the RPA on a reaction (on r2SCAN's orbitals) run on LiFeAlH6 in R3, reaction: emptying_H2 finished: average H2 desorption energy for complete release (RPA) = 0.43 eV per molecule